First-principles data

Task: estimate the PBEsol on HSE06+D3(BJ) geometries result for an S vacancy (charge 0; 1.5 Å into the monolayer WS2 from the interface; nearest its centre are W at 2.3 Å, W at 2.4 Å and W at 2.5 Å) in a stack of HfO2 (amorphous) on WS2 (monolayer) (remark: atoms' shifts narrowly missed their lab check; one small model of the interface).
Answer: W 4f ΔBE due to the defect (initial state, single atom, r = 2.3 Å from the defect centre) -0.01 eV, W 4f ΔBE due to the defect (initial state, single atom, r = 2.4 Å from the defect centre) -0.03 eV, W 4f ΔBE due to the defect (initial state, single atom, r = 2.5 Å from the defect centre) -0.03 eV, mean initial-state S 2p core-level shift (CLS) in binding energy due to the defect for 3 atoms at 3.0 Å from its centre 0.00 eV, S 2p ΔBE due to the defect (initial state, single atom, r = 3.1 Å from the defect centre) 0.00 eV and defect-induced initial-state S 2p binding-energy shift for one atom 3.2 Å from the defect center (lower-valued of 2 site types at that distance) -0.13 eV